Simulation summary

Ti₂NbSn (#131), on the lattice of Ti2VSn
functional: r2SCAN+rVV10
calculated band-gap energy: 0.0 eV

V2TiReS8 (Pmm2), Pmm2 order with 57% unlike pairs
functional: HSE06+D3(BJ)
calculated band-gap energy: 0.0 eV

pyrite PtN₂, +0.8% biaxial strain in the (001) plane
functional: HSE06
calculated band-gap energy: 2.5 eV

In₅C₃N (#186)
functional: HSE06
calculated band-gap energy: 0.0 eV

Lu₂Cu₂SrPbS₆ (#38), on the lattice of Lu2Cu2SrPbSe6
functional: HSE06
calculated band-gap energy: 2.5 eV

ZrTiTe₆ (#2)
functional: HSE06+D3(BJ)
calculated band-gap energy: 0.0 eV

C₁₄H₄Te₁₂ (#2)
functional: r2SCAN+rVV10
calculated band-gap energy: 0.3 eV

MnFeGe (#59), at 8 GPa
functional: LDA (VWN)
calculated band-gap energy: 0.0 eV

Mo4SSe3Te4 (Cm), +2.4% shear strain between [010] and [100]
functional: HSE06@PBE
calculated band-gap energy: 1.0 eV

C₆H₁₅N₃O₇ (#4)
functional: HISS
calculated band-gap energy: 6.3 eV

SnGePb₄ (#8)
functional: MS1
calculated band-gap energy: 0.0 eV

Ba₃IrO₆ (#12), -2.4% biaxial strain in the (010) plane
functional: r2SCAN
calculated band-gap energy: 0.5 eV